Relaxed structures from a DFT study of Ta on Hf's site in HfZrO4 (Pc)

They can include metastable forms and reference structures, such as a clean host or a free molecule. Learned potentials proposed many of the starting structures, and made any amorphous part.

A periodic cell (Hf23O96TaZr24, charge -3), relaxed in HSE06:
144
Lattice="-5.2731 -10.1022 5.0861 -5.25 5.0511 -10.1482 5.2808 -5.0511 -10.1641" pbc="T T T"
Zr -0.134 -1.13 -17.817
O -1.363 -4.838 -16.5
O -1.396 0.169 -16.52
O -0.693 -2.182 -15.949
Hf 0.156 -3.9 -15.237
Hf -2.421 -1.166 -15.236
Hf -2.628 -6.471 -14.976
Ta -4.907 -8.435 -14.742
O -3.805 -0.165 -13.965
O -1.169 0.207 -14.006
O -3.793 -5.114 -13.898
O -1.175 -4.875 -13.931
O 0.694 -2.873 -13.421
O -4.542 -2.837 -13.405
O -1.916 -2.148 -13.422
O -1.959 -7.112 -13.113
Zr -2.824 -8.915 -12.657
O -4.819 -8.296 -12.652
Zr -5.326 -6.285 -12.712
Zr -0.114 -6.211 -12.659
Zr 2.501 -3.864 -12.694
Zr -2.73 -3.842 -12.659
Zr -0.128 -1.162 -12.729
Zr -2.777 1.205 -12.688
O 3.741 -5.029 -11.558
O -3.964 -10.404 -11.407
O -1.337 -9.924 -11.426
O -3.977 -5.257 -11.389
O 1.201 -5.205 -11.4
O -1.375 -4.828 -11.38
O -4.033 -0.201 -11.414
O -1.392 0.188 -11.446
O 1.908 -2.845 -10.89
O -5.968 -2.203 -10.869
O -0.714 -2.172 -10.887
O -0.64 -7.199 -10.773
O -3.341 -2.854 -10.848
O -3.306 2.121 -10.82
O -3.232 -7.988 -10.672
O -5.952 -7.161 -10.717
Hf -2.43 -11.29 -10.173
Hf -5.048 -8.906 -10.237
Hf 2.84 -6.22 -10.17
Hf -5.073 -3.894 -10.154
Hf 0.181 -3.855 -10.157
Hf -2.448 -1.154 -10.158
Hf 0.206 -8.936 -10.146
Hf -2.409 -6.23 -10.134
Hf -5.07 1.16 -10.129
O -3.825 -10.292 -8.901
O -1.177 -9.937 -8.894
O -3.819 -5.23 -8.876
O 1.444 -5.236 -8.893
O -6.465 -4.872 -8.903
O -1.185 -4.863 -8.867
O 4.07 -4.827 -8.947
O -3.82 -0.183 -8.867
O -6.445 0.144 -8.877
O -1.189 0.184 -8.918
O -1.926 -12.283 -8.366
O 0.725 -2.867 -8.352
O -1.922 -2.185 -8.364
O -4.58 -7.945 -8.307
O 0.716 -7.929 -8.327
O -7.226 -7.198 -8.302
O -1.926 -7.201 -8.276
O 3.359 -7.234 -8.347
O -4.577 -2.883 -8.314
O -7.198 -2.208 -8.333
O -4.564 2.191 -8.331
Zr 2.498 -3.881 -7.652
Zr -0.13 -11.328 -7.604
Zr -2.789 -8.924 -7.645
Zr 2.511 -8.94 -7.565
Zr -5.421 -6.242 -7.626
Zr -0.135 -6.243 -7.61
Zr -8.115 -3.93 -7.638
Zr -2.794 -3.864 -7.607
Zr -0.155 -1.182 -7.647
Zr -2.801 1.205 -7.607
Zr -5.486 -1.202 -7.539
O -9.157 -5.43 -6.468
O -4.037 -10.278 -6.36
O -1.415 -9.916 -6.364
O -6.646 -4.83 -6.353
O -1.409 0.163 -6.385
O 1.192 -10.291 -6.309
O -4.032 -5.252 -6.34
O 1.226 -5.223 -6.345
O -1.411 -4.855 -6.33
O -4.051 -0.217 -6.321
O -8.813 -2.88 -5.973
O -0.776 -12.358 -5.888
O -3.337 -7.918 -5.794
O 1.917 -7.893 -5.801
O -5.984 -7.228 -5.803
O -0.7 -7.231 -5.782
O 1.937 -2.859 -5.817
O -3.381 -2.85 -5.81
O -0.715 -2.197 -5.834
O -3.331 2.137 -5.771
O -6.095 -2.218 -5.688
Hf -2.427 -11.27 -5.101
Hf -5.084 -8.913 -5.096
Hf 0.187 -8.927 -5.067
Hf -7.75 -6.194 -5.109
Hf -2.445 -6.229 -5.084
Hf -5.098 -3.888 -5.078
Hf 0.187 -3.859 -5.072
Hf -2.452 -1.169 -5.081
O -9.148 -5.184 -3.858
O -1.193 0.179 -3.867
O -3.834 -10.294 -3.842
O -1.215 -9.912 -3.846
O -3.829 -5.226 -3.813
O -6.474 -4.874 -3.832
O -1.19 -4.883 -3.815
O -3.821 -0.188 -3.795
O -1.889 -12.315 -3.317
O -4.57 -7.925 -3.288
O -7.22 -7.215 -3.256
O -1.934 -7.228 -3.275
O 0.693 -2.875 -3.268
O -1.936 -2.226 -3.328
O -4.6 -2.883 -3.247
Zr -2.776 -8.935 -2.571
Zr -5.435 -6.223 -2.547
Zr -0.159 -6.233 -2.536
Zr -2.789 -3.866 -2.532
Zr -0.164 -1.151 -2.505
O -4.04 -10.296 -1.318
O -1.4 -9.91 -1.3
O -4.033 -5.256 -1.254
O -1.422 -4.881 -1.258
O -3.343 -7.922 -0.766
O -6.001 -7.267 -0.772
O -3.347 -2.855 -0.745
O -0.711 -2.232 -0.719
Hf -5.094 -8.941 -0.053
Hf -2.445 -11.271 -0.019
Hf -2.461 -6.254 0.013
O -3.865 -10.269 1.186
O -3.812 -5.221 1.286
O -4.572 -7.905 1.689
